HSE06 predicts that W2VMo (No. 225) has a lowest optical phonon frequency at Γ (imaginary shown as negative) of 172.0 cm-1. PBEsol gives MnPd2Pb (No. 225) (under biaxial strain of +2.4% in the (001) plane, other dimensions fixed) a density of states N(E) averaged over approximately EF ± 0.2 eV of 0.530 states/eV per atom, an average band velocity magnitude at EF of 5.862 10⁵ m/s, a spin polarization near EF of -1.66 %, a largest on-site spin moment of 4.126 μ_B, a strain-induced change in total energy of 14.55 meV per atom and a mean in-plane stress (negative in compression) of 5.338 GPa. r2SCAN+SOC predicts that La3Bi6SbAs2 (No. 12) has a computed band gap Eg of 0.0 eV. HSE06+D3 predicts that Ga2TeSe (P-6m2) (+1.2% uniaxial strain along [11-20]) has a unit-cell parameter c of 16.62 angstrom, a density of 5.132 g/cm^3, an average distance from each atom to its closest neighbor of 2.506 angstrom, a distance from selenium to the closest atom in its first coordination shell of 2.506 angstrom, a longest Se–neighbour distance in the first coordination sphere of 2.519 angstrom and an average transverse strain of -0.282 %. PBEsol predicts that SrAgZnGa2 (I-4m2) has a heat of formation of -0.4 eV per atom. PET-OMAD-S (machine-learned potential) gives LaAl (Pm-3m) (on the lattice of YAl) (remark: without LO-TO splitting) a top zone-centre optical mode of 243 cm-1. TPSSh gives Na2BrF (P4/mmm) a computed band gap Eg of 5.9 eV. PBEsol predicts that MnZn5 (Cmmm) (remark: without LO-TO splitting) has a top zone-centre optical mode of 235 cm-1. SevenNet-0+D3(BJ) (machine-learned potential) gives silver(I) iodate (No. 160) a lowest optical phonon frequency at Γ (imaginary shown as negative) of -97.71 cm-1. PBEsol gives RbMg4Sb3 (No. 123) a heat of formation of -0.5 eV per atom. r2SCAN gives Nb2FeZn3 (R-3m) a density of states N(E) averaged over approximately EF ± 0.4 eV of 0.748 states/eV per atom and a largest on-site spin moment of 2.659 μ_B. PBEsol predicts that Al3GaGeO8 (No. 8) has a bulk modulus B of 177 GPa. r2SCAN gives Pb2MgSnTe4 (No. 10) a density of 6.897 g/cm^3, an average distance from each atom to its closest neighbor of 3.115 angstrom, an a of 7.758 angstrom, a lattice parameter b of 4.491 angstrom, a unit-cell parameter c of 7.817 angstrom and a conventional unit-cell parameter β of 109.3 degrees. PBEsol predicts that BaCaZn2In2 (No. 164) has a bulk modulus B of 42 GPa. PBEsol gives Mg4Au4Al3Ga (No. 215) a density of states N(E) averaged over approximately EF ± 0.4 eV of 0.382 states/eV per atom, a Γ-point frequency of the computational cell's topmost phonon branch of 285.1 cm-1 and a formation energy referenced to the F-43m phases of MgAuGa and MgAuAl of -1.130 meV per atom. r2SCAN gives NbTaSi2C4 (No. 156) (-0.8% axial strain in the [11-20] direction) a density of states N(E) averaged over approximately EF ± 0.2 eV of 0.350 states/eV per atom, a strain-induced change in total energy of 0.886 meV per atom and a σ (uniaxial, tension positive) of -2.833 GPa. r2SCAN gives CsRbBi2F8 (No. 5) (remark: without LO-TO splitting) a top zone-centre optical mode of 429 cm-1. PBE0+SOC gives SrMgS2O8 (No. 148) (at the lattice parameters of BaMgS2O8) a computed minimum direct energy gap of 8.473 eV. r2SCAN+D3(BJ)-ATM gives ScZrGa (No. 129) a heat of formation of -0.4 eV per atom. PBEsol predicts that CoNiAl2 (P4/mmm) (on the lattice of CoNiZn2) has a magnetic moment per atom of 0.1 μB per atom. AM05 gives KAuBr2 (P63/mmc) (remark: doubtful) a directional harmonic mean hole mass ⟨1/mh*⟩⁻¹ of 1.856 m0. PBEsol predicts that ZnInAlS4 (No. 82) (ε_biax = +3% in the (100) plane) has a lowest optical phonon frequency at Γ (imaginary shown as negative) of 87.48 cm-1, a mean high-frequency relative permittivity of 5.766 and a polarization-averaged long-wavelength refractive index of 2.401. PBEsol gives Nb10CoRh (No. 12) (ε_biax = +1.5% in the (100) plane) a cell volume per atom of 17 Å3/atom. HSE06 gives AuGaTeSe (No. 24) a cell volume per atom of 27 Å3/atom.